Na3WO3F3 (R3)
functional: DFT (PBEsol)
elastic stiffness constant C44: 26.14 GPa
VRH Poisson's ratio: 0.276
speed of sound (longitudinal, polycrystalline): 4.287 km s⁻¹
polycrystalline transverse sound velocity: 2.383 km s⁻¹
elastic-constant Debye temperature T_D: 332.3 K

Na5AsO4Te (P4/nmm)
functional: MACE-MPA-0+D3(BJ) (machine-learned potential)
elastic stiffness constant C44: 17.42 GPa
frequency of the highest optical mode at Γ in the computed cell: 822.4 cm⁻¹
VRH Poisson's ratio: 0.296
speed of sound (longitudinal, polycrystalline): 4.296 km s⁻¹
polycrystalline transverse sound velocity: 2.311 km s⁻¹
elastic-constant Debye temperature T_D: 284.2 K

RhNaSe2 (R3m)
functional: PET-OMat-S (machine-learned potential)
elastic stiffness constant C44: 12.81 GPa
VRH Poisson's ratio: 0.335

RhNaRb2Br6 (P-3m1)
functional: PET-MAD-S 1.6 (machine-learned potential)
elastic stiffness constant C44: 3.78 GPa
VRH Poisson's ratio: 0.252
speed of sound (longitudinal, polycrystalline): 2.243 km s⁻¹
polycrystalline transverse sound velocity: 1.292 km s⁻¹
elastic-constant Debye temperature T_D: 133.5 K

InGa4NAs4 (R3m)
functional: PET-MAD-S 1.6 (machine-learned potential)
elastic stiffness constant C44: 35.43 GPa
VRH Poisson's ratio: 0.257
hardness (Vickers, empirical estimate): 6.311 GPa
speed of sound (longitudinal, polycrystalline): 4.802 km s⁻¹
polycrystalline transverse sound velocity: 2.748 km s⁻¹
elastic-constant Debye temperature T_D: 328.3 K

ordered In0.2Ga0.8P (R3m)
functional: MACE-MPA-0+D3(BJ) (machine-learned potential)
elastic stiffness constant C44: 32.98 GPa
VRH Poisson's ratio: 0.294
hardness (Vickers, empirical estimate): 5.748 GPa
speed of sound (longitudinal, polycrystalline): 5.533 km s⁻¹
polycrystalline transverse sound velocity: 2.987 km s⁻¹
elastic-constant Debye temperature T_D: 357.8 K

Al2Cu4Ti3 (P-3m1)
functional: SevenNet-l3i5 (machine-learned potential)
elastic stiffness constant C44: 33.20 GPa
VRH Poisson's ratio: 0.374
speed of sound (longitudinal, polycrystalline): 5.472 km s⁻¹
polycrystalline transverse sound velocity: 2.457 km s⁻¹
elastic-constant Debye temperature T_D: 342.4 K

Sc3RhIn3Sn2 (P-62m)
functional: PET-OMAD-S (machine-learned potential)
elastic stiffness constant C44: 42.10 GPa
VRH Poisson's ratio: 0.326
speed of sound (longitudinal, polycrystalline): 4.131 km s⁻¹
polycrystalline transverse sound velocity: 2.100 km s⁻¹
elastic-constant Debye temperature T_D: 252.1 K

SnAuHf4N2 (P-6m2)
functional: SevenNet-l3i5 (machine-learned potential)
elastic stiffness constant C44: 56.84 GPa
VRH Poisson's ratio: 0.353
speed of sound (longitudinal, polycrystalline): 4.161 km s⁻¹
polycrystalline transverse sound velocity: 1.985 km s⁻¹
elastic-constant Debye temperature T_D: 260.7 K

TlOsO3 (R-3)
functional: DFT (PBEsol)
elastic stiffness constant C44: 13.85 GPa
VRH Poisson's ratio: 0.283
speed of sound (longitudinal, polycrystalline): 2.645 km s⁻¹
polycrystalline transverse sound velocity: 1.454 km s⁻¹
elastic-constant Debye temperature T_D: 190.0 K

ordered Cs0.5RbKLi0.5Bi (R-3m)
functional: DFT (r2SCAN)
elastic stiffness constant C44: 1.93 GPa
enthalpy of mixing ΔH_mix from the R-3m end members Rb3K2LiBi2 and Cs3K2LiBi2: -3.232 meV per atom
VRH Poisson's ratio: 0.308

Cu2Ag3 (P4mm)
functional: EAM (force field)
elastic stiffness constant C44: 55.59 GPa
VRH Poisson's ratio: 0.362
speed of sound (longitudinal, polycrystalline): 4.180 km s⁻¹
polycrystalline transverse sound velocity: 1.946 km s⁻¹
elastic-constant Debye temperature T_D: 264.8 K

HfTiZnGa (I-4m2)
functional: PET-OMAD-S (machine-learned potential)
elastic stiffness constant C44: 85.66 GPa
VRH Poisson's ratio: 0.300
speed of sound (longitudinal, polycrystalline): 4.497 km s⁻¹
polycrystalline transverse sound velocity: 2.402 km s⁻¹
elastic-constant Debye temperature T_D: 315.1 K

Sc5Pt4Sn (P4/mmm)
functional: PET-OMat-S (machine-learned potential)
elastic stiffness constant C44: 36.71 GPa
VRH Poisson's ratio: 0.352
speed of sound (longitudinal, polycrystalline): 3.961 km s⁻¹
polycrystalline transverse sound velocity: 1.894 km s⁻¹
elastic-constant Debye temperature T_D: 237.1 K

Ag2YLa (P4/mmm)
functional: PET-OMat-S (machine-learned potential)
elastic stiffness constant C44: 21.95 GPa
VRH Poisson's ratio: 0.338
speed of sound (longitudinal, polycrystalline): 3.442 km s⁻¹
polycrystalline transverse sound velocity: 1.701 km s⁻¹
elastic-constant Debye temperature T_D: 191.6 K

HfSc3Mg2 (P4/mmm)
functional: PET-MAD-S 1.6 (machine-learned potential)
elastic stiffness constant C44: 47.42 GPa
VRH Poisson's ratio: 0.298
speed of sound (longitudinal, polycrystalline): 4.512 km s⁻¹
polycrystalline transverse sound velocity: 2.421 km s⁻¹
elastic-constant Debye temperature T_D: 280.5 K

TlLi2AsS4 (I-42m)
functional: DFT (LDA)
elastic stiffness constant C44: 9.04 GPa
VRH Poisson's ratio: 0.331
speed of sound (longitudinal, polycrystalline): 3.626 km s⁻¹
polycrystalline transverse sound velocity: 1.824 km s⁻¹
elastic-constant Debye temperature T_D: 221.5 K

YLa4Mg5 (P4/mmm)
functional: PET-OMat-S (machine-learned potential)
elastic stiffness constant C44: 32.97 GPa
VRH Poisson's ratio: 0.295

Ba2Au3 (R-3m)
functional: PET-OMAD-S (machine-learned potential)
elastic stiffness constant C44: 19.42 GPa
VRH Poisson's ratio: 0.315
speed of sound (longitudinal, polycrystalline): 2.397 km s⁻¹
polycrystalline transverse sound velocity: 1.244 km s⁻¹
elastic-constant Debye temperature T_D: 132.4 K

MgCa5 (P4/mmm)
functional: SevenNet-l3i5 (machine-learned potential)
remark: doubtful: it relaxed to a cell whose proportions differ from the given one's by over 8%
elastic stiffness constant C44: 11.45 GPa
VRH Poisson's ratio: 0.317
speed of sound (longitudinal, polycrystalline): 4.165 km s⁻¹
polycrystalline transverse sound velocity: 2.157 km s⁻¹
elastic-constant Debye temperature T_D: 212.5 K

CuSr2Ba (R-3m)
functional: SevenNet-l3i5 (machine-learned potential)
elastic stiffness constant C44: 10.74 GPa
VRH Poisson's ratio: 0.330
speed of sound (longitudinal, polycrystalline): 2.942 km s⁻¹
polycrystalline transverse sound velocity: 1.483 km s⁻¹
elastic-constant Debye temperature T_D: 137.8 K

Ca3SeC3 (P-6m2)
functional: MACE-MPA-0 (machine-learned potential)
elastic stiffness constant C44: 34.09 GPa
VRH Poisson's ratio: 0.287
speed of sound (longitudinal, polycrystalline): 5.951 km s⁻¹
polycrystalline transverse sound velocity: 3.250 km s⁻¹
elastic-constant Debye temperature T_D: 403.9 K

V2Ta2CN3 (P3m1)
functional: PET-OMat-S (machine-learned potential)
elastic stiffness constant C44: 36.48 GPa
VRH Poisson's ratio: 0.405
speed of sound (longitudinal, polycrystalline): 5.494 km s⁻¹
polycrystalline transverse sound velocity: 2.197 km s⁻¹
elastic-constant Debye temperature T_D: 320.7 K

Al3Cu3Ni2 (P-62m)
functional: MACE-MPA-0 (machine-learned potential)
elastic stiffness constant C44: 63.25 GPa
VRH Poisson's ratio: 0.308
speed of sound (longitudinal, polycrystalline): 5.583 km s⁻¹
polycrystalline transverse sound velocity: 2.939 km s⁻¹
elastic-constant Debye temperature T_D: 420.1 K

ordered Rb0.8K0.2I (I4/mmm)
functional: MACE-MPA-0 (machine-learned potential)
elastic stiffness constant C44: 2.81 GPa
VRH Poisson's ratio: 0.300
speed of sound (longitudinal, polycrystalline): 2.143 km s⁻¹
polycrystalline transverse sound velocity: 1.145 km s⁻¹
elastic-constant Debye temperature T_D: 102.9 K

AlZrSc2Si (P4/mmm)
functional: PET-OMAD-S (machine-learned potential)
elastic stiffness constant C44: 22.39 GPa
VRH Poisson's ratio: 0.237
speed of sound (longitudinal, polycrystalline): 6.149 km s⁻¹
polycrystalline transverse sound velocity: 3.609 km s⁻¹
elastic-constant Debye temperature T_D: 416.3 K

ordered Mg0.5Zn0.5Pd (P4/mmm)
functional: PET-OMat-S (machine-learned potential)
elastic stiffness constant C44: 67.79 GPa
VRH Poisson's ratio: 0.315
speed of sound (longitudinal, polycrystalline): 4.674 km s⁻¹
polycrystalline transverse sound velocity: 2.429 km s⁻¹
elastic-constant Debye temperature T_D: 326.9 K

GaAuMg2Se4 (I-42m)
functional: PET-OMat-S (machine-learned potential)
elastic stiffness constant C44: 23.01 GPa
VRH Poisson's ratio: 0.340
speed of sound (longitudinal, polycrystalline): 3.836 km s⁻¹
polycrystalline transverse sound velocity: 1.888 km s⁻¹
elastic-constant Debye temperature T_D: 212.7 K

Pd4Ag3Ga (I4/mmm)
functional: MACE-MPA-0 (machine-learned potential)
elastic stiffness constant C44: 63.33 GPa
VRH Poisson's ratio: 0.361
speed of sound (longitudinal, polycrystalline): 4.027 km s⁻¹
polycrystalline transverse sound velocity: 1.879 km s⁻¹
elastic-constant Debye temperature T_D: 248.9 K

Pd4MgSr2Sb3 (P-4m2)
functional: HISS
remark: doubtful: the cell is unstable against strain in DFT
elastic stiffness constant C44: 20.79 GPa
VRH Poisson's ratio: 0.364

SnZnPdIr (I-4m2)
functional: SevenNet-0 (machine-learned potential)
elastic stiffness constant C44: 25.58 GPa
VRH Poisson's ratio: 0.458
speed of sound (longitudinal, polycrystalline): 3.730 km s⁻¹
polycrystalline transverse sound velocity: 1.034 km s⁻¹
elastic-constant Debye temperature T_D: 139.4 K

MoHf2Si2 (P4/mbm)
functional: MACE-MPA-0 (machine-learned potential)
elastic stiffness constant C44: 143.0 GPa
VRH Poisson's ratio: 0.270
speed of sound (longitudinal, polycrystalline): 5.465 km s⁻¹
polycrystalline transverse sound velocity: 3.069 km s⁻¹
elastic-constant Debye temperature T_D: 399.0 K